Simulation summary

Formula  Space group  Case  Functional  Remark  Result
amorphous oxide of In and Ga in the atomic ratio 1:2  -  O atom (bonded to 2 In and 1 Ga; 3.02 Å from the defect) at an O vacancy (charge +2; the missing O was bonded to 2 In and 1 Ga; nearest metals In at 2.1 Å, Ga at 2.2 Å, In at 2.5 Å, In at 2.9 Å and In at 3.1 Å)  DFT-r2SCAN  not checked against measurements; a learned potential made the glass; includes a lasting rearrangement of the glass; without the cell's charged background, about 0.2 eV higher per unit of positive charge; with the core hole its sign may differ  initial-state O 1s binding-energy shift (relative to its element's mean in the defect-free film) 0.12 eV; initial-state O 1s binding-energy shift (relative to the same atom without the defect) 0.33 eV
single Ge adatom on Ge(100)-(2×1), with one H on each dimer atom  -  -  r²SCAN+rVV10  -  distance to the nearest Ge atom (at the easiest hop's saddle) 2.34 Å; height above the clean surface's outermost atom (at the easiest hop's saddle) -0.36 Å; Bader charge (at the easiest hop's saddle) 0.12 e; magnitude of its Hirshfeld spin moment (at the easiest hop's saddle) 0.00 μB
α-PdCl2(110)  -  reaction Pd* + Cl* + Hhfac(g) → Pd(hfac)* + HCl(g) at a top Pd atom (originally bonded to 4 Cl), 1.55 nm² cell  r²SCAN+rVV10  not checked against measurements  reaction energy of the ligand's uptake 1.16 eV
Ta5N6  P6_3/mcm, hexagonal  Os_i migration  optB86b-vdW on r²SCAN geometries  not checked against measurements; may be a little too low, as the path may rely on the cell's periodic images  migration barrier (within the (001) plane) 3.15 eV; upper bound on the migration barrier (in all three dimensions) 4.67 eV; solution energy at the highest saddle (against bulk Os) 8.47 eV